{"compound": "BiSbO₄", "space_group": "P-4m2", "system": "at 10 GPa", "method": "PBEsol", "lattice constant a [angstrom]": 3.604, "c-axis lattice parameter [angstrom]": 5.533, "density [g/cc]": 9.118, "mean nearest-neighbour distance [angstrom]": 2.176, "shortest Sb–neighbor distance in the first coordination shell [angstrom]": 2.082, "distance from Sb to its farthest first-shell neighbor [angstrom]": 2.082}